First-principles data

According to DFT-HSE06, O_i near the a-Al2O3/a-SiO2 interface (3.4 Å inward from interface 1 in amorphous Al2O3, bonded to 1 O + 1 Si at q = +1 and to 2 Si at q = -2) (remark: one site in one model; includes a wider rearrangement of the stack; the defect moves or rebonds away from this site; not converged with the cell's size; an unsure charge correction; this method missed its lab check) has a transition level above valence band of amorphous Al2O3 (0/-2) of 1.51 eV, a transition level below conduction band of amorphous Al2O3 (0/-2) of 3.92 eV, a transition level above valence band of amorphous SiO2 (0/-2) of 2.04 eV and a transition level below conduction band of amorphous SiO2 (0/-2) of 5.44 eV.

According to DFT-HSE06, interstitial H near the interface of amorphous ZrO2 on amorphous Al2O3 (0.3 Å into the amorphous Al2O3 from interface 2, bonded to 1 O at charge +1, bonded to 2 Zr at charge -1) (remark: one site in one model; a metastable level; the H stays a proton, with its electrons on the stack's own atoms; this method missed its lab check) has a transition level above valence band of amorphous Al2O3 (0/-1) of 2.03 eV and a transition level below conduction band of amorphous Al2O3 (0/-1) of 3.41 eV.